Calculated properties

Formula & Symmetry & Case & Functional & Remark & Result \\
\hline
a Si dangling bond (backed by two O and one Si) near the interface of SiO2 on Si(001) (model 2) & - & 0.9 Å into the amorphous SiO2 from interface 1, total charge +1, reaction: Si-H → bare Si + H in a nearby bond & r2SCAN + harmonic transition-state theory & one path at one site in one model; only H's modes are counted; no tunnelling; the same calculation in HSE06 missed its lab check & kinetic isotope effect on the reverse rate constant, k$_H$/k$_D$, at 125 °C 2.4; kinetic isotope effect on the reverse rate constant, k$_H$/k$_D$, at 400 °C 1.8 \\
single V atom adsorbed on the (11$\bar{2}$0) surface (Si/V termination) of C40-structured VSi$_2$ & - & ideal surface with the energetically preferred termination & DFT-PBEsol & not checked against measurements; its lowest form is V on Si's site plus Si adatom; may include the magnetism of the slab's underside; uses lower magnetic states in which it wasn't relaxed; this ideal face wouldn't be stable in equilibrium & E$_f$,eff (300 °C, stoichiometric bulk reference) 1.31 eV \\
clean TiN (100) facet & - & reaction [C2H3O2]* + MoOCl4 → Cl* + [C2H3O2]MoOCl3* at a full inhibitor layer of acetic acid (bound by AcOH → C2H3O2* + ½ H2; 5.6 per nm²), supercell area 1.78 nm², p$_{gas}$ = 10 Pa & transition-state theory on optB88-vdW//r2SCAN+rVV10 & not checked against measurements; an unconfirmed saddle; each molecule is taken to wait as the bound ion; the adsorbed precursor is ionized, so this holds only at about one per cell; the product can fall back, so it assumes a further step that takes 1 s; with estimated vibrations & log₁₀ of the net reaction rate per surface site (s⁻¹) at 250 °C, side reactions ignored -10.2; log₁₀ of the net reaction rate per surface site (s⁻¹) at 400 °C, side reactions ignored -6.0; log₁₀ of the net reaction rate per surface site (s⁻¹) at 550 °C, side reactions ignored -6.5 \\
β-Si3N4(0001) with 6.0 OH and 6.0 NH per nm², carrying the product of O-H* + Ru(tmm)(CO)3 → O-Ru(CO)3(tmm·H)* & - & reaction Ru(CO)3(tmm·H)* + H2 → RuH(CO)3(tmm·H)* + H* (with that H on an atom that held the fragment), supercell area 1.50 nm², p$_{gas}$ = 10 Pa & transition-state theory on ωB97M-V//r2SCAN+rVV10 & not checked against measurements; the slab has a lower form; with estimated vibrations & log10 k$_{fwd}$ (k$_{fwd}$ in s⁻¹, adsorbed reactant) at 250 °C 5.0 \\
gaseous WO2Br & - & - & ωB97M-V//PBE0-D3(BJ) & - & ground-state spin multiplicity 2 \\
bare amorphous HfO$_2$ surface & - & ligand transfer O* + CCl4 → O-CCl3* + Cl*, which hands Cl to a top Hf atom (originally bonded to 5 O), 1.19 nm² surface cell & r2SCAN+rVV10 & one patch of a glass that a learned potential made & bond distance of the new Cl–Hf bond in the final state 2.36 Å; bond distance of the new C–O bond in the final state 1.34 Å \\
(Y,Ta)-codoped HfO$_2$ in the non-polar Pbcn phase, with Y on 3.12% and Ta on 3.12% of cation sites & - & stress-free, Hf$_{30}$YTaO$_{64}$ SQS supercell, one configuration & r2SCAN+rVV10 & - & ECN(Y) 5.8; mean bond length around Y 2.223 Å; ECN(Hf) 5.8; mean bond length around Hf 2.081 Å; ECN(Ta) 5.8; mean bond length around Ta 1.989 Å \\
the gas-phase dissociative electron attachment e⁻ + HfH2Cl2 → HfH2Cl⁻ + Cl & - & - & ωB97M-V//ωB97X-D3(BJ) & not checked against measurements; spin-contaminated & thermochemical onset at 0 K 4.75 eV \\
electron-induced dipolar dissociation of gaseous WO(OH)$_2$ into WO(OH)⁺ and OH⁻ & - & - & ωB97M-V//ωB97X-D3(BJ) & not checked against measurements & thermochemical onset at 0 K 11.74 eV \\
oxygen interstitial (O_i) in a-In-Ga-Zn-O with In:Ga:Zn = 3:2:1 & - & at a site where it rests at charge 0 as a peroxide ion, with O bonded to In at 2.14 Å, In at 2.14 Å, and O bonded to Zn at 1.96 Å, In at 2.24 Å, Zn at 2.30 Å & HSE06 (relaxed in HSE06) & a learned potential made the glass; not checked against measurements, and a related check on crystals missed; one site in one model & (0/−) CTL below the CBM 1.03 eV; (−/2−) CTL below the CBM 1.17 eV; (0/2−) CTL above the VBM 1.39 eV; (0/−) CTL above the VBM 1.46 eV; (−/2−) CTL above the VBM 1.32 eV \\
an isolated pair of neutral Ti and Sb atoms & - & lowest electronic state found, positive if the Sb end is positive & scalar-relativistic r2SCAN & - & electric dipole moment μ(r = 1.2 Å) -2.35 D; electric dipole moment μ(r = 1.3 Å) -2.62 D; electric dipole moment μ(r = 1.4 Å) -2.46 D; electric dipole moment μ(r = 1.5 Å) -1.05 D; electric dipole moment μ(r = 1.6 Å) -1.93 D; electric dipole moment μ(r = 1.8 Å) -3.07 D \\
4H-SiC & P63mc & Al migration by the vacancy mechanism, path: the lowest for long-range travel within one plane, on Si's site, paired with a vacancy of Si, charge -1 & DFT-PBEsol & a rival form or path lies close; the pair may not be bound; not checked against measurements & volume of migration, defined as +∂E$_m$/∂p 10.2 Å3 \\
m-phase Hf$_{0.5}$Zr$_{0.5}$O$_2$ (P21/c), Si dopant at 6.25% of cation sites, non-charge-compensated O vacancies at 3.12% of O sites & - & stress-free, Hf$_{15}$Zr$_{15}$Si$_2$O$_{62}$ SQS supercell, one configuration & r2SCAN+rVV10 & not checked against measurements; the polar phase is strongly distorted & energy relative to the polar o-phase (Pca2_1) -26.0 meV per formula unit \\
free In⁰ atom & - & unrestricted Kohn–Sham, lowest solution located & scalar-relativistic r2SCAN & - & net number of unpaired spins 1; highest occupied orbital energy -3.06 eV \\
aqueous cleavage of the Si-Si bond of SiH(OH)-SiH2 in the ring SiH(OH)(SiH2)4 (a cluster model of amorphous silicon) by HF2⁻ & - & 1 M etchant, 3 more waters treated explicitly, associative channel & ωB97M-V/C-PCM//B3LYP-D4 & this method missed its lab check; the change with temperature is unreliable & base-10 logarithm of the per-bond Eyring rate in s⁻¹ at 80 °C and an etchant concentration of 1 mol L⁻¹ 4.3 \\
gas-phase reaction Ge(NMe2)3(OiPr) → Ge(NMe2)3 + OiPr & - & - & r2SCAN-D4//PBE0-D3(BJ) & not checked against measurements & BDE at 298 K 342.0 kJ mol⁻¹ \\
gaseous AsO⁺ & - & singlet, cation of: arsenic monoxide & ωB97X-D3(BJ) & - & As–O distance 1.553 Å \\
single W atom adsorbed on monolayer 1T-PtSe$_2$ & - & allowing chemical reaction with the surface & HSE06+D3(BJ)//r2SCAN+rVV10 & the same calculation in r2SCAN+rVV10 missed its lab check; includes a reaction with the surface & energy released on adsorbing a free atom from vacuum (positive if exothermic) 6.42 eV \\
oxidation of the Si-Si bond in the silicon cluster model Si(OH)$_3$-SiH$_3$ by aqueous H$_2$O$_2$/HCl & - & stepwise oxidation by 1 molar preassociated etchant with 3 added explicit waters & PBE0-D3(BJ)/SMD//B3LYP-D4 & this method missed its lab check & Gibbs free energy of the reactant complex relative to the separated reactants at 25 °C 1.1 kJ mol⁻¹; first transition-state free energy referenced to the reactants at infinite separation (silicon–oxygen bond formation, 25 °C) 62.0 kJ mol⁻¹; relative Gibbs energy of intermediate 1 (adduct, 25 °C, separated reactants = 0) 53.1 kJ mol⁻¹; Gibbs free energy of the second transition state (H transfer) relative to the separated reactants at 25 °C 53.6 kJ mol⁻¹; free energy of intermediate 2 (an adduct) with respect to the isolated reactants at 25 °C 53.1 kJ mol⁻¹; Gibbs energy of the third transition state relative to the separated reactants (Si-O forms, Si-Si breaks, O-O breaks and H transfer, 25 °C) 74.7 kJ/mol \\
SiI$_2$ adsorbed on the Si-terminated Mo$_3$Si(110) surface & - & - & rev-vdW-DF2 & some starts fell apart, so it may be short-lived & d$_{min}$(I–Mo), adsorbate I to surface Mo 2.88 Å; minimum Si-Si bond length between adsorbate and surface 2.33 Å; d$_{min}$(Si–Mo), adsorbate Si to surface Mo 2.56 Å; I–Si bond length in the adsorbate 2.86 Å \\
Cu6 cluster on Ir(111) & - & lowest in energy among the heaped or upright isomers & r2SCAN+rVV10 & - & d$_{min}$(Cu-Cu) in the cluster 2.31 Å; shortest distance to a surface Ir atom 2.50 Å; total Bader charge of the cluster 0.88 e; net spin magnetisation of the cluster by Hirshfeld partitioning 0.0 Bohr magnetons; cluster/support interaction energy with the isolated cluster kept at its adsorbed geometry (positive for attraction) 11.77 eV \\
the gas-phase dissociative electron attachment e⁻ + SiH2(OMe2) → SiH2⁻ + Me2O & - & - & PBE0-D3(BJ)//ωB97X-D3(BJ) & not checked against measurements & thermochemical onset at 0 K -0.37 eV \\
C$_9$H$_7$NO(aq) ⇌ H⁺(aq) + C$_9$H$_6$NO⁻(aq) & - & ligand, in any protonation state: 8-hydroxyquinolinate & LC-ωPBE-D3(BJ)/SMD//B3LYP-D4 with no outer waters and a literature proton hydration energy & the same calculation in ωB97M-V/SMD missed its lab check; the method's mean absolute error on like measurements is 3.8 log units & acid ionization constant (pK_a) at 25 °C 17.2 \\
gas-phase reaction SiMe3(NC4H8) + NH3 → SiMe2(NH2)(NC4H8) + CH4 & - & NC4H8: pyrrolidino & transition-state theory on ωB97M(2)//PBE0-D3(BJ) & not checked against measurements; the barrier from the reactants' complex may be much higher & log10 of the rate per molecule in s⁻¹ at a co-reactant partial pressure of 100 Pa and 200 °C -21.7; log10 of the rate per molecule in s⁻¹ at a co-reactant partial pressure of 100 Pa and 300 °C -17.6; log10 of the rate per molecule in s⁻¹ at a co-reactant partial pressure of 100 Pa and 400 °C -14.6 \\